scalar-relativistic ωB97M-V run on Se–Rb pair (neutral atoms, isolated), lowest-lying state found, central collision (b = 0), energy in the centre-of-mass frame (remark: not checked against measurements) finished: classical turning point at 1 eV = 2.100 Å, classical turning point at 3 eV = 1.973 Å, classical turning point at 10 eV = 1.727 Å, classical turning point at 30 eV = 1.437 Å, classical turning point at 100 eV = 1.128 Å, classical turning point at 300 eV = 0.856 Å
scalar-relativistic MP2 run on an isolated pair of neutral O and Ta atoms, lowest electronic state found, head-on collision, by centre-of-mass energy (remark: not checked against measurements; lacks spin-orbit coupling, which matters here) finished: classical turning point at 1 eV = 1.280 Å, classical turning point at 3 eV = 1.253 Å, classical turning point at 10 eV = 1.179 Å, classical turning point at 30 eV = 1.051 Å, classical turning point at 100 eV = 0.858 Å
scalar-relativistic LDA run on Cu–Lu pair (neutral atoms, isolated), lowest-lying state found, central collision (b = 0), energy in the centre-of-mass frame (remark: not checked against measurements) finished: classical turning point at 1 eV = 1.780 Å, classical turning point at 3 eV = 1.690 Å, classical turning point at 10 eV = 1.511 Å, classical turning point at 30 eV = 1.303 Å, classical turning point at 100 eV = 1.063 Å, classical turning point at 300 eV = 0.849 Å
scalar-relativistic PBE0 run on Ru–Os pair (neutral atoms, isolated), lowest-lying state found, central collision (b = 0), energy in the centre-of-mass frame (remark: not checked against measurements; lacks spin-orbit coupling, which matters here) finished: classical turning point at 1 eV = 1.707 Å, classical turning point at 3 eV = 1.653 Å, classical turning point at 10 eV = 1.536 Å, classical turning point at 30 eV = 1.376 Å, classical turning point at 100 eV = 1.162 Å
scalar-relativistic Hartree-Fock run on an isolated pair of neutral P and Rh atoms, lowest electronic state found, head-on collision, by centre-of-mass energy (remark: not checked against measurements) finished: classical turning point at 1000 eV = 0.539 Å, classical turning point at 3000 eV = 0.3673 Å
scalar-relativistic LDA run on Si–W pair (neutral atoms, isolated), lowest-lying state found, central collision (b = 0), energy in the centre-of-mass frame (remark: not checked against measurements) finished: classical turning point at 300 eV = 0.792 Å, classical turning point at 1000 eV = 0.561 Å, classical turning point at 3000 eV = 0.3929 Å
scalar-relativistic ωB97M-V run on S–Pb pair (neutral atoms, isolated), lowest-lying state found, central collision (b = 0), energy in the centre-of-mass frame (remark: not checked against measurements) finished: classical turning point at 300 eV = 0.855 Å, classical turning point at 1000 eV = 0.614 Å, classical turning point at 3000 eV = 0.428 Å
scalar-relativistic Hartree-Fock run on Al–Sb pair (neutral atoms, isolated), lowest-lying state found, central collision (b = 0), energy in the centre-of-mass frame (remark: not checked against measurements) finished: classical turning point at 1 eV = 2.103 Å, classical turning point at 3 eV = 1.933 Å, classical turning point at 10 eV = 1.649 Å, classical turning point at 30 eV = 1.343 Å, classical turning point at 100 eV = 1.028 Å, classical turning point at 300 eV = 0.790 Å
scalar-relativistic r2SCAN run on B–Ge pair (neutral atoms, isolated), lowest-lying state found, central collision (b = 0), energy in the centre-of-mass frame (remark: not checked against measurements) finished: classical turning point at 1000 eV = 0.3387 Å, classical turning point at 3000 eV = 0.2055 Å
scalar-relativistic PBE0 run on Be–Pt pair (neutral atoms, isolated), lowest-lying state found, central collision (b = 0), energy in the centre-of-mass frame (remark: not checked against measurements) finished: classical turning point at 300 eV = 0.588 Å, classical turning point at 1000 eV = 0.3937 Å, classical turning point at 3000 eV = 0.2522 Å
scalar-relativistic r2SCAN run on an isolated pair of neutral Rh and Sb atoms, lowest electronic state found, head-on collision, by centre-of-mass energy (remark: not checked against measurements) finished: classical turning point at 1 eV = 1.902 Å, classical turning point at 3 eV = 1.828 Å, classical turning point at 10 eV = 1.674 Å, classical turning point at 30 eV = 1.478 Å, classical turning point at 100 eV = 1.218 Å, classical turning point at 300 eV = 0.965 Å
scalar-relativistic r2SCAN run on La–Bi pair (neutral atoms, isolated), lowest-lying state found, central collision (b = 0), energy in the centre-of-mass frame (remark: not checked against measurements) finished: classical turning point at 300 eV = 1.065 Å, classical turning point at 1000 eV = 0.795 Å, classical turning point at 3000 eV = 0.584 Å
scalar-relativistic PBE0 run on Ca–Ba pair (neutral atoms, isolated), lowest-lying state found, central collision (b = 0), energy in the centre-of-mass frame (remark: not checked against measurements) finished: classical turning point at 1 eV = 2.701 Å, classical turning point at 3 eV = 2.272 Å, classical turning point at 10 eV = 1.877 Å, classical turning point at 30 eV = 1.534 Å, classical turning point at 100 eV = 1.170 Å, classical turning point at 300 eV = 0.878 Å
scalar-relativistic Hartree-Fock run on B–Mo pair (neutral atoms, isolated), lowest-lying state found, central collision (b = 0), energy in the centre-of-mass frame (remark: not checked against measurements) finished: classical turning point at 3000 eV = 0.2362 Å
scalar-relativistic Hartree-Fock run on Ni–Rh pair (neutral atoms, isolated), lowest-lying state found, central collision (b = 0), energy in the centre-of-mass frame (remark: not checked against measurements) finished: classical turning point at 3000 eV = 0.4324 Å
scalar-relativistic PBE0 run on Ge–Bi pair (neutral atoms, isolated), lowest-lying state found, central collision (b = 0), energy in the centre-of-mass frame (remark: not checked against measurements) finished: classical turning point at 300 eV = 0.940 Å, classical turning point at 1000 eV = 0.697 Å, classical turning point at 3000 eV = 0.510 Å
scalar-relativistic MP2 run on Ti–Bi pair (neutral atoms, isolated), lowest-lying state found, central collision (b = 0), energy in the centre-of-mass frame (remark: not checked against measurements; lacks spin-orbit coupling, which matters here) finished: classical turning point at 1 eV = 2.068 Å, classical turning point at 3 eV = 1.907 Å, classical turning point at 10 eV = 1.732 Å, classical turning point at 30 eV = 1.477 Å, classical turning point at 100 eV = 1.176 Å
scalar-relativistic CCSD(T) run on Mo–I pair (neutral atoms, isolated), lowest-lying state found, central collision (b = 0), energy in the centre-of-mass frame (remark: not checked against measurements) finished: classical turning point at 1000 eV = 0.711 Å, classical turning point at 3000 eV = 0.510 Å
scalar-relativistic r2SCAN run on C–Hg pair (neutral atoms, isolated), lowest-lying state found, central collision (b = 0), energy in the centre-of-mass frame (remark: not checked against measurements) finished: classical turning point at 1 eV = 1.647 Å, classical turning point at 3 eV = 1.531 Å, classical turning point at 10 eV = 1.340 Å, classical turning point at 30 eV = 1.124 Å, classical turning point at 100 eV = 0.875 Å, classical turning point at 300 eV = 0.666 Å
scalar-relativistic PBE0 run on P–Au pair (neutral atoms, isolated), lowest-lying state found, central collision (b = 0), energy in the centre-of-mass frame (remark: not checked against measurements) finished: classical turning point at 1000 eV = 0.588 Å, classical turning point at 3000 eV = 0.4125 Å
scalar-relativistic MP2 run on an isolated pair of neutral Ca and Ru atoms, lowest electronic state found, head-on collision, by centre-of-mass energy (remark: not checked against measurements) finished: classical turning point at 30 eV = 1.250 Å, classical turning point at 100 eV = 1.013 Å, classical turning point at 300 eV = 0.802 Å, classical turning point at 1000 eV = 0.577 Å, classical turning point at 3000 eV = 0.3955 Å
scalar-relativistic Hartree-Fock run on an isolated pair of neutral Cl and As atoms, lowest electronic state found, head-on collision, by centre-of-mass energy (remark: not checked against measurements) finished: classical turning point at 1000 eV = 0.517 Å, classical turning point at 3000 eV = 0.3425 Å
scalar-relativistic MP2 run on Co–Ba pair (neutral atoms, isolated), lowest-lying state found, central collision (b = 0), energy in the centre-of-mass frame (remark: not checked against measurements; far from CCSD(T), as second order isn't enough) finished: classical turning point at 3 eV = 1.577 Å, classical turning point at 10 eV = 1.470 Å, classical turning point at 30 eV = 1.303 Å
scalar-relativistic MP2 run on Sc–Lu pair (neutral atoms, isolated), lowest-lying state found, central collision (b = 0), energy in the centre-of-mass frame (remark: not checked against measurements; far from CCSD(T), as second order isn't enough) finished: classical turning point at 10 eV = 1.581 Å, classical turning point at 30 eV = 1.329 Å
scalar-relativistic Hartree-Fock run on an isolated pair of neutral Mn and W atoms, lowest electronic state found, head-on collision, by centre-of-mass energy (remark: not checked against measurements) finished: classical turning point at 300 eV = 0.843 Å, classical turning point at 1000 eV = 0.635 Å, classical turning point at 3000 eV = 0.4588 Å
scalar-relativistic MP2 run on an isolated pair of neutral Fe and Mo atoms, lowest electronic state found, head-on collision, by centre-of-mass energy (remark: not checked against measurements) finished: classical turning point at 300 eV = 0.794 Å, classical turning point at 1000 eV = 0.596 Å, classical turning point at 3000 eV = 0.416 Å
scalar-relativistic PBE0 run on an isolated pair of neutral S and Os atoms, lowest electronic state found, head-on collision, by centre-of-mass energy (remark: not checked against measurements; lacks spin-orbit coupling, which matters here) finished: classical turning point at 1 eV = 1.622 Å, classical turning point at 3 eV = 1.568 Å, classical turning point at 10 eV = 1.449 Å, classical turning point at 30 eV = 1.277 Å, classical turning point at 100 eV = 1.045 Å
scalar-relativistic PBE0 run on an isolated pair of neutral Be and Ag atoms, lowest electronic state found, head-on collision, by centre-of-mass energy (remark: not checked against measurements) finished: classical turning point at 1 eV = 1.618 Å, classical turning point at 3 eV = 1.480 Å, classical turning point at 10 eV = 1.253 Å, classical turning point at 30 eV = 1.020 Å, classical turning point at 100 eV = 0.777 Å, classical turning point at 300 eV = 0.557 Å
scalar-relativistic MP2 run on an isolated pair of neutral Be and Cd atoms, lowest electronic state found, head-on collision, by centre-of-mass energy (remark: not checked against measurements) finished: classical turning point at 3 eV = 1.772 Å, classical turning point at 10 eV = 1.370 Å, classical turning point at 30 eV = 1.065 Å, classical turning point at 300 eV = 0.568 Å, classical turning point at 1000 eV = 0.3631 Å, classical turning point at 3000 eV = 0.2258 Å
scalar-relativistic r2SCAN run on Ge–Ba pair (neutral atoms, isolated), lowest-lying state found, central collision (b = 0), energy in the centre-of-mass frame (remark: not checked against measurements) finished: classical turning point at 1 eV = 2.092 Å, classical turning point at 3 eV = 1.960 Å, classical turning point at 10 eV = 1.738 Å, classical turning point at 30 eV = 1.484 Å, classical turning point at 100 eV = 1.177 Å, classical turning point at 300 eV = 0.911 Å
scalar-relativistic Hartree-Fock run on an isolated pair of neutral N and Y atoms, lowest electronic state found, head-on collision, by centre-of-mass energy (remark: not checked against measurements) finished: classical turning point at 3 eV = 1.436 Å, classical turning point at 10 eV = 1.253 Å, classical turning point at 30 eV = 1.060 Å, classical turning point at 100 eV = 0.837 Å, classical turning point at 300 eV = 0.628 Å, classical turning point at 1000 eV = 0.4144 Å
scalar-relativistic CCSD(T) run on Ar–Hf pair (neutral atoms, isolated), lowest-lying state found, central collision (b = 0), energy in the centre-of-mass frame (remark: not checked against measurements) finished: classical turning point at 300 eV = 0.831 Å, classical turning point at 1000 eV = 0.591 Å